DFT results

formula; space group; method; 50th-percentile optical transition energy [eV]
CsSrBi; #129; HSE06+BSE; 2.904
Na2TaVS4; #174; r2SCANh; 3.792